First-principles data

DFT (PBEsol) predicts that Zn3SSe2 in P-3m1 (3 GPa) has an atomic volume of 16.9 A^3/atom.
DFT (PBEsol) gives Cd2ZnTe3 in I-4m2 (under uniaxial strain of -2% in the [001] direction) an average lateral strain of 0.804 %.